tetragonal (P42/nmc) Hf0.5Zr0.5O2 with Ge on 3.12% of the cation sites and Ce on 3.12% of the cation sites, stress-free, one quasi-random Hf15Zr15GeCeO64 cell; r2SCAN+rVV10 (remark: this method missed its lab check); E − E_Pca2_1: 14.2 meV per formula unit
6.25 cat.% Sr-doped monoclinic (P21/c) HfO2 with charge-compensating vacancies on 3.12% of the oxygen sites and the dopants filling consecutive cation planes perpendicular to the c axis of the polar phase, no external stress, supercell composition Hf30Sr2O62; LDA (remark: not checked against measurements); E − E_Pca2_1: -39.2 meV per formula unit
Ge-doped t-Hf0.75Zr0.25O2 (P42/nmc, 3.12% Ge on cation sites), stress-free, Hf23Zr8GeO64 SQS supercell, one configuration; r2SCAN (remark: the same calculation in r2SCAN+rVV10 missed its lab check); E − E_Pca2_1: 36.0 meV per formula unit
antipolar orthorhombic (Pbca) HfO2 with La on 6.25% of the cation sites and V on 6.25% of the cation sites, stress-free, one quasi-random Hf28La2V2O64 cell; PBEsol (remark: not checked against measurements); E − E_Pca2_1: 2.7 meV per formula unit
Ba-Mo co-doped m-ZrO2 (P21/c), 3.12 cat% Ba and 3.12 cat% Mo, stress-free, Zr30BaMoO64 SQS supercell, one configuration; LDA (remark: not checked against measurements); E − E_Pca2_1: -29.1 meV per formula unit
P21/c monoclinic phase of ZrO2 with Tb dopants at 12.5% of cation sites and charge-neutralizing O vacancies at 3.12% of sites, stress-free, Zr28Tb4O62 SQS supercell, one configuration; PBEsol (remark: not checked against measurements; a more distorted form of the stress-free polar phase is lower); E − E_Pca2_1: -40.0 meV per formula unit
vacancy-compensated La-doped Hf0.75Zr0.25O2 in the antipolar Pbca structure, 12.5% La on cation sites, 3.12% V_O on O sites, stress-free, Hf21Zr7La4O62 SQS supercell, one configuration; r2SCAN (remark: not checked against measurements); E − E_Pca2_1: -3.1 meV per formula unit
antipolar orthorhombic (Pbca) Hf0.5Zr0.5O2 with Se on 3.12% of the anion sites, stress-free, one quasi-random Hf16Zr16O62Se2 cell; r2SCAN (remark: not checked against measurements); E − E_Pca2_1: -16.7 meV per formula unit
P21/c-phase ZrO2 with 3.12% of the cation sites taken by Y and 1.56% of the anion sites taken by H, stress-free, Zr31YO63H SQS supercell, one configuration; r2SCAN (remark: not checked against measurements); E − E_Pca2_1: -47.3 meV per formula unit
(Gd, F)-codoped Pbcn HfO2 with 12.5% of the cations replaced by Gd and 6.25% of the anions by F, stress-free, Hf28Gd4O60F4 SQS supercell, one configuration; PBEsol (remark: not checked against measurements); E − E_Pca2_1: 61.0 meV per formula unit
non-polar orthorhombic (Pbcn) ZrO2 with N on 3.12% of the anion sites and Cl on 3.12% of the anion sites, stress-free, Zr32O60N2Cl2 cell; HSE06 on r2SCAN+rVV10 geometries (remark: not checked against measurements); E − E_Pca2_1: 2.3 meV per formula unit
non-polar orthorhombic (Pbcn) Hf0.5Zr0.5O2 with Ba on 6.25% of the cation sites and W on 6.25% of the cation sites, stress-free, one quasi-random Hf14Zr14Ba2W2O64 cell; HSE06 on r2SCAN+rVV10 geometries (remark: not checked against measurements); E − E_Pca2_1: -20.2 meV per formula unit